First-principles data

r2SCAN meta-GGA run on Cd₇MgSe₈ (P3m1, #156) finished: electron band mass = 0.11 mₑ
DFT (PBEsol) run on Sn₄SeS₇, two-dimensional crystal finished: electron band mass = 0.36 mₑ